MgLaPdSi2 (I-4m2, No. 119), neutral antisite Mg on the Pd sublattice, 25-atom cell; HSE06 hybrid DFT; density of electronic states g(E) within roughly 0.4 eV on either side of the Fermi level 0.209 states/eV per atom
PuO2 (Fm-3m); PBEsol+U (remark: doubtful); density of electronic states g(E) within roughly 0.4 eV on either side of the Fermi level 0.761 states/eV per atom; degree of spin polarisation around EF 100 %